Simulation summary

When TiHf2NbO8 [C2/m] is calculated with DFT-PBE, the heat of formation is -3.06 eV atom⁻¹.